DFT results

C14H38N8NiO12 (space group #2)
functional: r2SCAN+rVV10
hole mass (along a): 6.4 m_e

SrSnTe2 (space group P4/mmm)
functional: r2SCAN+rVV10
hole mass (in the ab plane): 0.079 m_e
hole mass (along c): 0.11 m_e